Compound & Symmetry & Case & Theory & Remark & Optical absorption edge taken at α = 1 μm⁻¹ [eV] \\
\hline
CuO & C2/c & gap: own, wavelength: 589, thickness: 30 & r²SCAN+U with independent particles and r²SCAN+U's gap, where absorption reaches 1 per μm & by direct transitions alone, 0.34 eV above the indirect gap & 1.78 \\